[r2SCAN+rVV10] a single Nb adatom on β-Si3N4(10-10) with 4.5 NH2 and 4.5 NH per nm², unreacted with the surface (remark: this method missed its lab check; rests on an intact structure that is metastable against reacting with the surface): binding energy against the free atom (positive if bound) = 1.74 eV